First-principles data

bare α-quartz SiO2(0001), closed by siloxane bridges, etch step (*O)3SiF + HF(g) + NH3(g) → (*O)2SiF2 + *OH + NH3(g) (HF breaking the Si-O back bond, with NH3 as the proton's relay; once the site has reacted with 1 HF), 1.44 nm² cell by transition-state theory on RPBE//r2SCAN+rVV10 (remark: r2SCAN+rVV10 missed its lab check on barriers) → base-10 logarithm of the first-order rate constant in s⁻¹ for reaction of the adsorbed reactant at 25 °C 3.4, base-10 logarithm of the first-order rate constant in s⁻¹ for reaction of the adsorbed reactant at 250 °C 6.6, base-10 logarithm of the first-order rate constant in s⁻¹ for reaction of the adsorbed reactant at 600 °C 8.4
β-Si3N4(0001) with 6.0 NH2 and 6.0 NH per nm², etch step (*N)2(*NH)Si(OH) + H2O(g) + NH3(g) → (*N)(*NH)Si(OH)2 + *NH + NH3(g) (H2O breaking the Si-N back bond (to *N), with NH3 as the proton's relay), 1.50 nm² cell by transition-state theory on HSE06-D3(BJ)//r2SCAN+rVV10 with a CCSD(T) cluster correction (remark: r2SCAN+rVV10 missed its lab check on barriers; this method's largest rise lies between other states) → base-10 logarithm of the first-order rate constant in s⁻¹ for reaction of the adsorbed reactant at 25 °C -28.4, base-10 logarithm of the first-order rate constant in s⁻¹ for reaction of the adsorbed reactant at 250 °C -11.3, base-10 logarithm of the first-order rate constant in s⁻¹ for reaction of the adsorbed reactant at 600 °C -2.2
bare a-Al2O3, ligand transfer O* + COF2 → O-COF* + F*, which hands F to a top Al atom (originally bonded to 3 O), lateral cell area of 1.11 nm² by transition-state theory on ωB97M-V//r2SCAN+rVV10 (remark: not checked against measurements; a higher saddle may lie on the way; one patch of a glass that a learned potential made; the saddle covers only a later part of the step) → log10 of the first-order rate constant in s⁻¹ for reaction of the adsorbed reactant at 150 °C 8.1, log10 of the first-order rate constant in s⁻¹ for reaction of the adsorbed reactant at 250 °C 8.9, log10 of the first-order rate constant in s⁻¹ for reaction of the adsorbed reactant at 350 °C 9.5